* Sc/V-codoped HfO2 in the antipolar Pbca phase, 6.25 cation% Sc and 6.25 cation% V, 0 GPa, Hf28Sc2V2O64 quasirandom supercell, single configuration: DFT-r2SCAN (remark: not checked against measurements) calculated bandgap energy (counting any defect levels) 1.97 eV
* wurtzite GaN (P63mc), K on Ga's site, charge +1, spin 3/2, about Cs symmetry, nucleus: Ga with 4 N at 1.92 to 1.94 Å, 1.94 Å from the atom with the most spin, mean of 4 alike: DFT-HSE06 (remark: a state with opposed spins is lower; the ground state is unsure; the isotropic part lacks core polarization) smallest-magnitude principal value of the ⁶⁹Ga hyperfine tensor -31.1 MHz, ⁶⁹Ga principal hyperfine coupling constant (second largest in magnitude) -31.9 MHz, gallium-69 hyperfine parameter along the principal axis of strongest coupling -32.7 MHz
* amorphous Ga-Zn oxide (Ga:Zn = 1:2), Zn atom (bonded to 4 O; 2.85 Å from the defect) at interstitial H (charge +1; as a hydroxyl; nearest metals Zn at 2.4 Å, Zn at 2.4 Å, Zn at 2.4 Å, Ga at 2.6 Å and Zn at 2.8 Å): LAK on r2SCAN geometries (remark: such values missed their lab check; a learned potential made the glass; includes a lasting rearrangement of the glass) ⁶⁷Zn quadrupole coupling constant (C_Q) 23.8 MHz
* rutile TiO2(110), fluorinated and reconstructed, carrying terminal plus bridging F after substitution of 5.2 O per nm² by 2 F apiece, periodic surface cell, 1.15 nm² in area: r2SCAN+rVV10 (remark: a rebuilt layer, which a real surface needn't reach; sensitive to the slab's thickness) mean Bader charge of added F bonded to 1 Ti -0.57 e, ⟨d(F–Ti)⟩ for added F bonded to 1 Ti 1.745 Å
* Al(hfac)I2 adsorbed on Al/Cu-terminated η2-CuAl(001) (axes b < c < a), hfac: hexafluoroacetylacetonate: rev-vdW-DF2 longest C-C bond length in the adsorbate 1.52 Å, maximum C–F bond distance in the adsorbate 1.37 Å
* Si2N2O (Cmc21), Cr on Si's site, net spin 3 μB at charge -1 and 4 μB at charge -2: DFT-r2SCAN (remark: such values missed their lab check) E(q = -1, R_eq of q = -2) − E(q = -1, R_eq of q = -1) 0.98 eV, Huang–Rhys factor in charge state -1, starting from the geometry of charge state -2 18, effective harmonic phonon energy of the q = -1 potential energy curve in the -1/-2 configuration coordinate diagram 47 meV, E(q = -2, R_eq of q = -1) − E(q = -2, R_eq of q = -2) 0.89 eV, Huang–Rhys factor in charge state -2, starting from the geometry of charge state -1 17, effective harmonic phonon energy of the q = -2 potential energy curve in the -1/-2 configuration coordinate diagram 42 meV
* gas-phase dissociative electron attachment e⁻ + ZrCl4(NCMe) → ZrCl3(NCMe)⁻ + Cl, NCMe: acetonitrile: ωB97M-V//ωB97X-D3(BJ) (remark: not checked against measurements) thermochemical threshold E_th(0 K) 1.72 eV
* single Zr adatom at a triangular-microfacet step edge (B step) on the (111) face of Pd: transition-state theory on PBEsol (remark: the same calculation in r2SCAN+rVV10 missed its lab check on barriers; the adatom is metastable, as it's lower once it enters or rearranges the surface; the program warned about an electronic state; the prefactor is assumed, and may be tenfold off; only a scale, as the barrier is under 3 kT) exchange rate per path for step descent at 25 °C 2.8e+12 s⁻¹, exchange rate per path for step descent at 100 °C 2.8e+12 s⁻¹, exchange rate per path for step descent at 250 °C 2.8e+12 s⁻¹, exchange rate per path for step descent at 400 °C 2.9e+12 s⁻¹